Simulation summary

Formula  System  Method  Remark  Result
amorphous Ga-Zn oxide (Ga:Zn = 1:1)  O atom (bonded to 3 Ga at 1.82 to 1.88 Å), defect-free, quenched sample 2  r²SCAN with semicore states  such values missed their lab check; a learned potential made the glass  ¹⁷O quadrupole coupling constant (C_Q) 6.12 MHz
low-density amorphous structure of InGaZnO₄ at 4.75 grams per cubic centimetre  O atom (bonded to 1 In, 1 Ga and 1 Zn; 2.89 Å from the defect) at interstitial H (charge +1; as a hydroxyl; nearest metals Zn at 2.4 Å, Ga at 2.5 Å, Ga at 2.6 Å, In at 2.8 Å and In at 3.0 Å)  r²SCAN  such values missed their lab check; a learned potential made the glass; includes a lasting rearrangement of the glass  ¹⁷O quadrupole coupling constant (C_Q) 5.69 MHz; EFG asymmetry parameter η 0.32
amorphous oxide with a metal composition of In:Ga:Zn = 1:2:1  O atom (bonded to 4 In; 3.27 Å from the defect) at an O vacancy (charge 0; the missing O was bonded to 1 In, 2 Ga and 1 Zn; nearest metals Ga at 1.6 Å, In at 1.7 Å, Ga at 2.5 Å, Zn at 2.6 Å and In at 3.8 Å)  LAK on r²SCAN geometries  such values missed their lab check; a learned potential made the glass  ¹⁷O quadrupole coupling constant (C_Q) -1.54 MHz
a-In-Zn-O (cation ratio In:Zn = 1:3)  O atom (bonded to 1 In and 3 Zn; 2.65 Å from the defect) at an O vacancy (charge 0; the missing O was bonded to 2 In and 2 Zn; nearest metals In at 1.4 Å, Zn at 2.1 Å, In at 2.7 Å, Zn at 3.2 Å and Zn at 3.3 Å)  LAK on r²SCAN geometries  such values missed their lab check; a learned potential made the glass; includes a lasting rearrangement of the glass  ¹⁷O quadrupole coupling constant (C_Q) 1.39 MHz
amorphous In-Ga-Zn oxide (In:Ga:Zn = 3:1:1)  O atom (of a hydroxyl; neighbours In at 2.14 Å (which has 6 O), In at 2.17 Å (6 O); H at 0.968 Å; 0.97 Å from the defect) at interstitial H (charge -1; as a hydroxyl; nearest metals In at 2.7 Å, In at 2.8 Å, In at 2.9 Å, Ga at 2.9 Å and Zn at 3.1 Å)  r²SCAN  such values missed their lab check; a learned potential made the glass; it may ionize in a larger cell; metals trap two of the electrons, and in HSE06 such forms are almost never as stable as charge +1; includes a lasting rearrangement of the glass  ¹⁷O quadrupole coupling constant (C_Q) -6.93 MHz; EFG asymmetry parameter η 0.79
amorphous oxide with a metal composition of In:Ga:Zn = 1:3:6  O atom (bonded to 2 Ga and 2 Zn at 1.99 to 2.05 Å), no defects, quench #4  HSE06 on r²SCAN geometries  such values missed their lab check; a learned potential made the glass  ¹⁷O quadrupole coupling constant (C_Q) 3.73 MHz
amorphous oxide with a metal composition of In:Ga:Zn = 4:2:3  O atom (bonded to 2 In and 2 Zn at 1.92 to 2.13 Å), no defects, quench #2  LAK on r²SCAN geometries  such values missed their lab check; a learned potential made the glass  ¹⁷O quadrupole coupling constant (C_Q) -0.78 MHz
amorphous oxide with a metal composition of In:Ga:Zn = 2:3:1  O atom (bonded to 3 In and 1 Zn at 2.00 to 2.36 Å), no defects, quench #1  r²SCAN with semicore states  such values missed their lab check; a learned potential made the glass  ¹⁷O quadrupole coupling constant (C_Q) -1.97 MHz
amorphous oxide with a metal composition of In:Ga:Zn = 2:1:1  O atom (bonded to 1 In, 2 Ga and 1 Zn; to 2 In and 2 Ga without the defect; 3.55 Å from the defect) at interstitial H (charge -1; as a hydroxyl; nearest metals Ga at 2.4 Å, Ga at 2.7 Å, In at 2.7 Å, Ga at 2.8 Å and Ga at 3.1 Å)  HSE06 on r²SCAN geometries  such values missed their lab check; a learned potential made the glass; the structure isn't a minimum in HSE06; it may ionize in a larger cell; metals trap two of the electrons, and in HSE06 such forms are almost never as stable as charge +1; the sign means little, as η is near 1  ¹⁷O quadrupole coupling constant (C_Q) 3.88 MHz
amorphous Ga₂O₃  O atom (bonded to 3 Ga; 3.10 Å from the defect) at an O vacancy (charge +2; the missing O was bonded to 3 Ga; nearest metals Ga at 2.1 Å, Ga at 2.1 Å, Ga at 2.3 Å, Ga at 2.7 Å and Ga at 3.1 Å)  LAK on r²SCAN geometries  such values missed their lab check; a learned potential made the glass  ¹⁷O quadrupole coupling constant (C_Q) 3.73 MHz
amorphous oxide with a metal composition of In:Ga:Zn = 1:4:1  O atom (bonded to 2 Ga and 1 Zn; 3.28 Å from the defect) (the higher in coupling of 2 such) at interstitial H (charge -1; as a hydroxyl; nearest metals Ga at 2.4 Å, Zn at 2.5 Å, Zn at 2.5 Å, Ga at 2.8 Å and In at 3.0 Å)  HSE06 on r²SCAN geometries  such values missed their lab check; a learned potential made the glass; it may ionize in a larger cell; metals trap two of the electrons, and in HSE06 such forms are almost never as stable as charge +1  ¹⁷O quadrupole coupling constant (C_Q) 4.54 MHz
amorphous oxide with a metal composition of In:Ga:Zn = 10:1:1  O atom (bonded to 3 In and 1 Zn; 3.58 Å from the defect) at interstitial H (charge +1; as a hydroxyl; nearest metals In at 2.5 Å, In at 2.6 Å, In at 2.7 Å, In at 2.9 Å and In at 3.1 Å)  HSE06 on r²SCAN geometries  such values missed their lab check; a learned potential made the glass; includes a lasting rearrangement of the glass  ¹⁷O quadrupole coupling constant (C_Q) -2.03 MHz